DFT results

Formula  System  Theory  Remark  ΔE$_{ZPE}$‡ (forward, H) [eV]  Forward-barrier shift from zero-point motion with deuterium [eV]  ΔZPE of the reverse barrier with hydrogen [eV]  Zero-point vibrational energy correction to the reverse activation barrier, deuterium isotope [eV]  Reaction ZPE change, products minus reactants, with ¹H [eV]  Zero-point energy contribution to ΔE of reaction, with deuterium [eV]
a regular O atom near the interface of amorphous HfO2 on amorphous In2O3  1.3 Å into the amorphous In2O3 from interface 1, total charge +1, reaction: O-H → H on another O, sought towards the channel's middle  r²SCAN  one path at one site in one model; only H's modes are counted; not checked against measurements  -0.133  -0.094  -0.136  -0.096  0.003  0.002
Si$_{0.75}$Ge$_{0.25}$(001)/SiO$_2$ interface with Si$_{0.75}$Ge$_{0.25}$ pseudomorphically strained to Si  Si dangling bond (backed by two Si and one Ge, a centre of the Pb family) near the interface, 0.9 Å into the Si0.75Ge0.25 from interface 1, total charge 0, reaction: Si-H + HF → Si-F + H2  r²SCAN  one path at one site in one model; the products have a lower arrangement; only H's modes are counted; not checked against measurements  -0.128  -0.090  -0.012  -0.008  -0.116  -0.082
Si dangling bond with three Si back-bonds in the near-interface region of Si(001) covered by HfO$_2$  0.7 Å into the Si from interface 2, the lower (001) face of Si against HfO2, total charge 0, reaction: Si• + H2O → Si-OH + H  r²SCAN  one path at one site in one model; the released atom ends up bonded, not free; an end point may not be fully relaxed; more than one step, with one saddle converged; the path dips below its end; only H's modes are counted, with one too many at the saddle; not checked against measurements  -0.010  -0.007  0.149  0.105  -0.159  -0.112
non-defective Zn–O linkage near the a-SiO$_2$/a-InGaZnO$_4$ heterointerface (model 2)  0.1 Å into the amorphous SiO2 from interface 1, total charge 0, reaction: Zn-O + HF → Zn-F + H-O  r²SCAN  one path at one site in one model; may include a change elsewhere in the stack; only H's modes are counted, with one too many at the saddle; not checked against measurements  -0.020  -0.014  -0.035  -0.025  0.015  0.011
Si dangling bond (Ge, O, Si back bonds) near the interface in HfO$_2$/SiO$_2$/Si$_{0.5}$Ge$_{0.5}$(001) strained to match Si  0.4 Å into the Si0.5Ge0.5 from interface 4, the lower (001) face of Si0.5Ge0.5 against SiO2, total charge 0, reaction: Si• + H2 → Si-H + H  r²SCAN  one path at one site in one model; the released atom ends up bonded, not free; the products have a lower arrangement; only H's modes are counted; the same calculation in HSE06 missed its lab check  -0.150  -0.106  -0.163  -0.116  0.013  0.009
regular O atom near the a-HfO$_2$/a-InGaZnO$_4$ interface  0.7 Å into the amorphous HfO2 from interface 2, total charge +1, reaction: O-H → H on another O, sought towards the channel's middle  r²SCAN  one path at one site in one model; the reactants have a lower arrangement; only H's modes are counted; not checked against measurements  -0.139  -0.098  -0.146  -0.103  0.007  0.005
V_O near the a-Al$_2$O$_3$/a-SiO$_2$ interface  0.6 Å into the amorphous Al2O3 from interface 1, total charge 0, reaction: the O vacancy + H2 → 2 H on its cations  r²SCAN  one path at one site in one model; only H's modes are counted; not checked against measurements  -0.033  -0.023  -0.099  -0.070  0.066  0.047
regular O atom near the interface of an amorphous Al$_2$O$_3$ film on a bixbyite In$_2$O$_3$(001) surface  5.2 Å into the amorphous Al2O3 from interface 1, total charge +1, reaction: among the atoms of O-H, a step that breaks Al-O, Al-O and O-H and forms In-O, Al-O, Al-O, Al-O and O-H  r²SCAN  one path at one site in one model; a more direct path may be much lower; only H's modes are counted; not checked against measurements  -0.146  -0.103  -0.127  -0.090  -0.018  -0.013
regular O atom near the a-Al$_2$O$_3$/a-In$_3$GaZn$_2$O$_8$ interface  6.8 Å into the amorphous In3GaZn2O8 from interface 1, total charge +1, reaction: O-H → H on another O, sought towards the channel's middle  r²SCAN  one path at one site in one model; the start is hardly a minimum; the products have a lower arrangement; only H's modes are counted, with one too many at the saddle; not checked against measurements  -0.058  -0.041  -0.083  -0.059  0.025  0.018
•N≡Ga3 center near the SiO$_2$ interface with polar GaN surfaces  0.8 Å into the GaN from interface 2, the N face, (000-1), of GaN against SiO2, total charge 0, reaction: N-H → bare N + H on a nearby anion  r²SCAN  one path at one site in one model; only H's modes are counted, with one too many at the saddle; not checked against measurements  -0.140  -0.099  -0.121  -0.086  -0.019  -0.013
Si(001)/Si$_2$N$_2$O system  Si dangling bond (backed by three Si, a centre of the Pb family) near the interface, 0.8 Å into the Si from interface 1, total charge 0, reaction: Si-H + H2O → Si-OH + H2  r²SCAN  one path at one site in one model; the bonds that change differ from those named; only H's modes are counted; not checked against measurements  -0.058  -0.041  0.082  0.058  -0.141  -0.099
regular Si-O bonding site near the all-amorphous interface of HfO$_2$ on SiO$_2$  1.3 Å into the amorphous SiO2 from interface 1, total charge 0, reaction: Si-O + a free H atom → Si• + H-O  r²SCAN  one path at one site in one model; the bonds that change differ from those named; the path may cross electronic states; an end point may not be fully relaxed; more than one step, with one saddle converged; the path dips below its end; only H's modes are counted; not checked against measurements  0.040  0.028  -0.207  -0.146  0.246  0.174
regular O atom near the a-Al$_2$O$_3$/a-InGa$_3$Zn$_2$O$_8$ interface  3.1 Å into the amorphous Al2O3 from interface 2, total charge +1, reaction: O-H → H on another O, sought towards the channel's middle  r²SCAN  one path at one site in one model; only H's modes are counted; not checked against measurements  -0.150  -0.106  -0.137  -0.097  -0.013  -0.009
Si$_{0.5}$Ge$_{0.5}$(001)/SiO$_2$ interface with Si$_{0.5}$Ge$_{0.5}$ pseudomorphically strained to Si  Si dangling bond (backed by two Si and one Ge, a model of the Pb1 centre) near the interface, 1.0 Å into the Si0.5Ge0.5 from interface 1, total charge +1, reaction: Si-H → bare Si + H in a nearby bond  r²SCAN  one path at one site in one model; only H's modes are counted; the same calculation in HSE06 missed its lab check  -0.068  -0.048  -0.062  -0.044  -0.006  -0.004
V_O near the a-HfO$_2$/a-In$_3$GaZn$_2$O$_8$ interface  0.5 Å into the amorphous In3GaZn2O8 from interface 2, total charge +2, reaction: H in the O vacancy + H on a nearby anion → the vacancy + H2  r²SCAN  one path at one site in one model; only H's modes are counted, with one too many at the saddle; not checked against measurements  -0.074  -0.052  -0.017  -0.012  -0.057  -0.040
a Si dangling bond (backed by two Ge and one Si) near the interface of HfO2/SiO2 on Si0.75Ge0.25(001) strained to Si  0.6 Å into the Si0.75Ge0.25 from interface 4, the lower (001) face of Si0.75Ge0.25 against SiO2, total charge 0, reaction: Si• + HCl → Si-Cl + H  r²SCAN  one path at one site in one model; a route with other bond changes is lower; the released atom ends up bonded, not free; only H's modes are counted; not checked against measurements  -0.125  -0.088  -0.088  -0.062  -0.037  -0.026
threefold-coordinated Si atom bonded to two N and one O, close to the Si$_4$O$_5$N$_2$/Si(001) interface  1.9 Å into the amorphous Si4O5N2 from interface 1, total charge 0, reaction: Si-H → bare Si + H on a nearby anion  r²SCAN  one path at one site in one model; only H's modes are counted; not checked against measurements  -0.099  -0.070  -0.152  -0.107  0.052  0.037
O vacancy near the a-Al$_2$O$_3$/ZnO(11$\bar{2}$0) interface  5.3 Å into the amorphous Al2O3 from interface 1, total charge +1, reaction: H in the O vacancy → the vacancy + H on a nearby anion  r²SCAN  one path at one site in one model; the products have a lower arrangement; only H's modes are counted; not checked against measurements  -0.039  -0.027  -0.145  -0.102  0.106  0.075
a regular Si-Si bond near the interface of SiO2 on Si(001) (model 2)  1.9 Å into the Si from interface 1, total charge 0, reaction: Si-Si + H2 → Si-H + H-Si  r²SCAN  one path at one site in one model; only H's modes are counted; not checked against measurements  -0.027  -0.019  -0.115  -0.081  0.088  0.062
Si dangling bond back-bonded to two Si and one O near the interface of the HfO$_2$/SiO$_2$/Si(001) stack  0.5 Å into the Si from interface 4, the lower (001) face of Si against SiO2, total charge 0, reaction: among the atoms of Si-H + HF, a step that breaks Si-H, O-H and Hf-F and forms Si-F, Hf-H and H-H  r²SCAN  one path at one site in one model; a more direct path may be much lower; the start differs between HSE06 and r2SCAN; only H's modes are counted; not checked against measurements  -0.141  -0.100  -0.018  -0.013  -0.123  -0.087
regular O atom near the a-HfO$_2$/a-InGa$_3$Zn$_2$O$_8$ interface  5.5 Å into the amorphous HfO2 from interface 2, total charge +1, reaction: O-H → H on another O, sought towards the channel's middle  r²SCAN  one path at one site in one model; only H's modes are counted, with one too many at the saddle; not checked against measurements  0.011  0.008  -0.012  -0.009  0.024  0.017
an O vacancy near the interface of Al2O3 on cation-terminated In0.5Ga0.5As(001)  0.1 Å into the In0.5Ga0.5As from interface 1, the upper cation-terminated (001) face of In0.5Ga0.5As against Al2O3, total charge 0, reaction: the O vacancy + H2 → 2 H on its cations  r²SCAN  one path at one site in one model; an end point may not be fully relaxed; the path dips below its end; only H's modes are counted; not checked against measurements  -0.028  -0.020  -0.068  -0.048  0.040  0.029
V_O near the a-Al$_2$O$_3$/a-InGaZnO$_4$ interface  5.1 Å into the amorphous Al2O3 from interface 2, total charge +1, reaction: H in the O vacancy → the vacancy + H on a nearby anion  r²SCAN  one path at one site in one model; only H's modes are counted; not checked against measurements  -0.086  -0.061  -0.165  -0.117  0.079  0.056
Ge dangling-bond defect of the Ge_2O≡Ge type near the interface of Al$_2$O$_3$ on Ge(001)  0.3 Å into the Ge from interface 2, the lower (001) face of Ge against Al2O3, total charge 0, reaction: Ge• + H2 → Ge-H + H  r²SCAN  one path at one site in one model; the released atom ends up bonded, not free; an end point may not be fully relaxed; more than one step, with one saddle converged; the path dips below its start; only H's modes are counted, with one too many at the saddle; not checked against measurements  -0.064  -0.045  -0.071  -0.050  0.007  0.005
germanium dangling bond with two O back-bonds and one Ge back-bond near the GeO$_2$/Ge(001) interface (model no. 2)  1.1 Å into the amorphous GeO2 from interface 1, total charge 0, reaction: Ge• + H2O → Ge-OH + H  r²SCAN  one path at one site in one model; the released atom ends up bonded, not free; an end point may not be fully relaxed; more than one step, with one saddle converged; the path dips below its start; only H's modes are counted; not checked against measurements  -0.252  -0.178  -0.147  -0.104  -0.105  -0.074
an O vacancy near the interface of amorphous HfO2 on monolayer WSe2  2.0 Å into the amorphous HfO2 from interface 1, total charge +2, reaction: H in the O vacancy + H on a nearby anion → the vacancy + H2  r2SCAN+rVV10  one path at one site in one model; the reactants have a lower arrangement; only H's modes are counted; not checked against measurements  -0.124  -0.088  -0.054  -0.038  -0.070  -0.050
V_O near the a-Al$_2$O$_3$/a-InGaZn$_4$O$_7$ interface  2.6 Å into the amorphous InGaZn4O7 from interface 2, total charge +2, reaction: H in the O vacancy + H on a nearby anion → the vacancy + H2  r²SCAN  one path at one site in one model; the reactants have a lower arrangement; only H's modes are counted; not checked against measurements  -0.117  -0.083  -0.050  -0.035  -0.067  -0.047
near-interface Si dangling bond backed by three N, Si$_3$N$_4$ on the polar faces of GaN  1.0 Å into the amorphous Si3N4 from interface 2, the N face, (000-1), of GaN against Si3N4, total charge 0, reaction: Si• + HF → Si-F + H  r²SCAN  one path at one site in one model; the released atom ends up bonded, not free; only H's modes are counted; not checked against measurements  -0.010  -0.007  -0.053  -0.038  0.044  0.031
regular arsenic-arsenic bond near the interface of Al$_2$O$_3$ with the arsenic-terminated (001) face of GaAs  1.0 Å into the GaAs from interface 1, the upper As-terminated (001) face of GaAs against Al2O3, total charge 0, reaction: As-As + H2 → As-H + H-As  r²SCAN  one path at one site in one model; only H's modes are counted, with one too many at the saddle; not checked against measurements  -0.049  -0.035  -0.032  -0.022  -0.017  -0.012
a C dangling bond (backed by three C, a C on a Si site of the top layer) near the interface of SiO2 on the polar faces of 4H-SiC (model 4)  0.9 Å into the 4H-SiC from interface 1, the Si face, (0001), of 4H-SiC against SiO2, total charge +1, reaction: C-H + H on an anion → bare C + H2  r²SCAN  one path at one site in one model; the reactants have a lower arrangement; only H's modes are counted; the same calculation in HSE06 missed its lab check  -0.261  -0.184  -0.007  -0.005  -0.253  -0.179
V_O near an interface of Hf$_{0.5}$Zr$_{0.5}$O$_2$/SiO$_2$/Si(001)  0.1 Å into the amorphous SiO2 from interface 2, the first interface of SiO2 with Hf0.5Zr0.5O2, total charge +2, reaction: H in the O vacancy + H on a nearby anion → the vacancy + H2  r²SCAN  one path at one site in one model; only H's modes are counted, with one too many at the saddle; not checked against measurements  -0.080  -0.057  0.036  0.025  -0.116  -0.082
an N dangling bond (backed by two Si) near the interface of Si3N4 on the polar faces of Al0.25Ga0.75N  4.8 Å into the amorphous Si3N4 from interface 2, the N face, (000-1), of Al0.25Ga0.75N against Si3N4, total charge 0, reaction: N• + H2 → N-H + H  r²SCAN  one path at one site in one model; only H's modes are counted; not checked against measurements  -0.088  -0.063  -0.051  -0.036  -0.038  -0.027